First-principles data

gas-phase reaction Ti(OMe)3(SMe) → Ti(OMe)3 + SMe by ωB97M-V//PBE0-D3(BJ) (remark: not checked against measurements) => BDE_298 264.3 kJ mol⁻¹, Gibbs free energy of reaction at 298 K and 1 bar 207 kJ mol⁻¹, Gibbs free energy of reaction at 500 K and 1 bar 165 kJ mol⁻¹, Gibbs free energy of reaction at 700 K and 1 bar 123 kJ mol⁻¹
a-InGaZnO₄ model prepared by cooling at 270 K/ps, In atom (neighbours O at 2.06, 2.09, 2.13, 2.15 and 2.25 Å; nearest metal Ga at 3.01 Å), pristine structure from quench run 5 by r2SCAN (remark: not checked against measurements; a learned potential made the glass) => initial-state ΔBE(In 1s) vs. the In mean in the defect-free film 0.11 eV
CCCCC* on Ni/Si-terminated NiSi(111) by rev-vdW-DF2 (remark: the surface itself rearranges) => net adsorbate charge (Bader partitioning of the electron density) -4.72 e, ΔΦ (after minus before adsorption) at one adsorbate per 1.16 nm² -0.06 eV, highest-frequency harmonic mode of the adsorbate 1264 cm-1
gaseous SiF3(Me-amd), name: (N,N'-dimethylacetamidinato)trifluorosilane by binary-encounter-Bethe (BEB) theory on Hartree-Fock orbitals with an ωB97M-V threshold (remark: not checked against measurements) => σ_max (total electron-impact ionization) 17.4 Å², peak position of the electron-impact ionization cross section 93 eV
tungsten aluminum boride WAlB (space group Cmcm, No. 63), J ∥ [100] on (011), single crystal, Fuchs-Sondheimer-type diffuse surfaces with p = 0 by r2SCAN + a Boltzmann size-effect model (remark: not checked against measurements; its bulk resistivity comes from a calculation that missed its lab check) => thin-film resistivity at 295 K and 5 nm thickness 23.6 μΩ-cm, thin-film resistivity at 295 K and 10 nm thickness 18.1 μΩ-cm, thin-film resistivity at 295 K and 20 nm thickness 15.0 μΩ-cm
gas-phase reaction GeMe3(OtBu) → GeMe3 + OtBu by a collision-limit estimate on CCSD(T)//PBE0-D3(BJ) (remark: not checked against measurements) => upper bound on log10(k∞/s⁻¹) at 200 °C -24.8, upper bound on log10(k∞/s⁻¹) at 300 °C -17.0, upper bound on log10(k∞/s⁻¹) at 400 °C -11.6
Ru adatom on Ru(0001) at a B step with a triangular microfacet and Sn at every third edge site by transition-state theory on RPBE with PBEsol's prefactor (remark: the same calculation in r2SCAN+rVV10 missed its lab check on barriers; functionals disagree on its spin; the added element's arrangement is assumed) => intralayer hop rate per path on the terrace, 25 °C 0.19 s⁻¹, intralayer hop rate per path on the terrace, 100 °C 89 s⁻¹, intralayer hop rate per path on the terrace, 250 °C 98000 s⁻¹, intralayer hop rate per path on the terrace, 400 °C 4.8e+06 s⁻¹
gas-phase reaction e + HfFCl₂ → HfFCl + Cl⁺ + 2e by CCSD(T)//ωB97X-D3(BJ) (remark: not checked against measurements; spin-contaminated) => 0 K thermochemical threshold energy 18.00 eV
gaseous Pt(cod), name: (1,5-cyclooctadiene)platinum by ωB97M-V without VV10//ωB97X-D3(BJ) (remark: not checked against measurements) => average static electronic dipole polarizability 19.0 Å³
Ti substituting for Sc at the Σ11 (113)[1-10] symmetric tilt grain boundary in L12 Al3Sc, substituting on the most compressed Sc site, one solute atom per 1.11 nm² by r2SCAN (remark: not checked against measurements) => impurity segregation energy with respect to a substitutional lattice site in bulk Al₃Sc (negative if bound) -0.11 eV
HCl adsorbed on bare Cu(110), coverage 0.93 per nm², intact by r2SCAN+rVV10 (remark: at best metastable, as a reacted form is lower in r2SCAN+rVV10) => deformation energy of the substrate 0.02 eV, distortion energy of the adsorbate, E_dist,ads 0.09 eV, interaction energy of the deformed adsorbate and surface -0.53 eV, E_ads,nl (nonlocal dispersion part of the adsorption energy) -0.16 eV, change in zero-point energy upon adsorption -0.02 eV, largest harmonic wavenumber of the adsorbed species 1826 cm-1
diamond-cubic Ge, substitutional Ir, net magnetization 1 μB (q = 0), 0 μB (q = -1) by HISS (remark: the spin is unsure; such values missed their lab check) => Franck–Condon shift d_FC in charge state 0, from the geometry of charge state -1 0.21 eV, S (q = 0, from the q = -1 geometry) 16, ħΩ (charge 0, 0/-1 configuration coordinate) 13 meV, Franck–Condon shift d_FC in charge state -1, from the geometry of charge state 0 0.19 eV, S (q = -1, from the q = 0 geometry) 17, ħΩ (charge -1, 0/-1 configuration coordinate) 11 meV
the gas-phase reaction CoCp(CO)2 + HF → CoF(CO)2 + CpH by transition-state theory on PBE0-D3(BJ) (remark: not checked against measurements; the products need a change of spin; the barrier from the reactants' complex may be much higher) => log10 of the reaction frequency per molecule (s⁻¹) in 100 Pa of co-reactant at 200 °C -11.7, log10 of the reaction frequency per molecule (s⁻¹) in 100 Pa of co-reactant at 300 °C -9.1, log10 of the reaction frequency per molecule (s⁻¹) in 100 Pa of co-reactant at 400 °C -7.3
the gas-phase dissociative ionization e⁻ + AlCl3(py) → AlCl2(py)⁺ + Cl + 2 e⁻, py: pyridine by PBE0-D3(BJ)//ωB97X-D3(BJ) (remark: not checked against measurements) => 0 K thermochemical threshold energy 10.79 eV
gas-phase negative-ion formation process CN + e⁻ → C⁻ + N, parent molecule: cyano radical by r2SCAN-D4//ωB97X-D3(BJ) (remark: not checked against measurements) => 0 K thermochemical threshold energy 6.09 eV
methylated amorphous SiO₂ with 2.8 Si-CH₃/nm² and 1.4 OH/nm² (model of SiOCH), reaction Ru(dmbd)(CO)3 → Ru(dmbd)(CO)2* + CO (Ru(dmbd)(CO)3 = tricarbonyl(2,3-dimethylbutadiene)ruthenium) at a full inhibitor layer of bis(dimethylamino)dimethylsilane (bound by SiMe2(NMe2)2 + H* → SiC4H12N* + C2H7N; 0.7 per nm²), cell footprint 1.45 nm², gas pressure set to 10 Pa by transition-state theory on HSE06-D3(BJ)//r2SCAN+rVV10 (remark: not checked against measurements; a spectator ligand has slipped on or left its metal; from a constrained structure, not a true saddle; one patch of a glass that a learned potential made; the constraint may raise the top; the slab may have a lower form; the true top may be higher; with estimated vibrations) => log10 of the net rate per site in s⁻¹ at 150 °C, ignoring competing reactions -29.4, log10 of the net rate per site in s⁻¹ at 250 °C, ignoring competing reactions -24.1, log10 of the net rate per site in s⁻¹ at 350 °C, ignoring competing reactions -20.4
3C-GaP, B incorporated on the Ga sublattice, neutral defects at 1e20 cm⁻³ by HSE06 (partly with r2SCAN force constants) + T-matrix and Boltzmann transport (remark: the same calculation in r2SCAN missed its lab check) => average defect scattering rate of 0.5 THz phonons from mass contrast alone 0.0062 ns⁻¹, average defect scattering rate of 1 THz phonons from mass contrast alone 0.10 ns⁻¹, average defect scattering rate of 1.5 THz phonons from mass contrast alone 0.54 ns⁻¹, average defect scattering rate of 2 THz phonons from mass contrast alone 1.9 ns⁻¹, average defect scattering rate of 3 THz phonons from mass contrast alone 15 ns⁻¹
Co(0001) with its terrace covered by 4.8 F per nm², etch step *CoF + *F → CoF2(g) (the Co is an adatom, and takes F from the terrace), lateral cell area of 0.84 nm² by rev-vdW-DF2//r2SCAN+rVV10 (remark: not checked against measurements; the open-shell product is less sure) => E_des of the gaseous product 2.65 eV
gaseous NbF5(CO)⁻, doublet, anion of: carbonylpentafluoroniobium by ωB97X-D3(BJ) => Nb Hirshfeld charge 0.76 e, minimum Hirshfeld charge on a single F atom -0.38 e, most positive Hirshfeld charge on a single F atom -0.31 e, CO ligand charge (Hirshfeld) -0.05 e, integrated spin density on the Nb atom (Hirshfeld partitioning) 0.59, lowest integrated spin density on a single F atom (Hirshfeld partitioning) 0.01
gaseous ZrMe4, name: tetramethylzirconium by ωB97M-V//ωB97X-D3(BJ) => Zr(4d) character of the attached electron's orbital at the anion's equilibrium geometry 80 %, Zr(5s) character of the attached electron's orbital at the anion's equilibrium geometry 10 %, H(1s) character of the attached electron's orbital at the anion's equilibrium geometry 6 %, root-mean-square radius of the excess electron's orbital at the optimized anion geometry 1.8 angstrom
the aqueous cleavage of the Ge-Si bond of Ge(SiH3)(OH)2-SiH3 (a cluster model of SiGe) by water (helped by ethylenediamine), 3 further explicit waters, etchant at 1 mol/L, associative path by ωB97M-V/SMD//B3LYP-D4 (remark: this method missed its lab check) => electronic energy change on forming the reactant complex from the isolated reactants -52.9 kJ mol⁻¹, electronic energy change from the isolated reactants to the first TS (germanium–oxygen bond formation and hydrogen transfer) -19.3 kJ mol⁻¹, first-intermediate (adduct) electronic energy relative to the free reactants -28.7 kJ mol⁻¹, E_el(TS2, Ge–Si cleavage) − E_el(separated reactants) 35.0 kJ mol⁻¹, electronic energy of the second intermediate (bond cleaved, new group on the central atom) relative to the separated reactants 19.5 kJ mol⁻¹, electronic energy change from the separated reactants to transition state 3 (hydrogen transfer) 36.9 kJ mol⁻¹
reaction in water with reactants Si(OH)(CH₃)₃ and H₃PO₄ and products Si(CH₃)₃(OP(O)(OH)₂) and H₂O, pure water as a continuum only, non-dissociated solutes at 1 mol/L by PBE0-D3(BJ)/SMD//B3LYP-D4 (remark: checked against only a few measurements) => Gibbs free energy change for the reaction at 25 °C -10.8 kJ mol⁻¹
cyclo[CH₂CH₂CH₂CHCH]* + * → cyclo[CH₂CH₂CHCHCH]* + H* over W(110) by RPBE//rev-vdW-DF2 => E_a from the adsorbed reactant 0.56 eV, transition-state energy relative to the gas-phase reactant -0.13 eV
monoclinic (P21/c) HfO2 with Sn on 3.12% of the cation sites and uncompensated vacancies on 1.56% of the O sites, stress-free, one quasi-random Hf31SnO63 cell by LDA (remark: not checked against measurements) => energy difference from the polar Pca2_1 phase, E − E(Pca2_1) -37.3 meV per formula unit